{"compound": "YRh2Sn", "space_group": "I4/mmm", "method": "PBEsol+SOC", "density of states within about 0.2 eV of the Fermi level [states/eV per atom]": 0.428}
{"compound": "tetragonal AuNiRh₄", "space_group": "P4/mmm", "method": "LDA (VWN)", "density of states within about 0.2 eV of the Fermi level [states/eV per atom]": 1.644}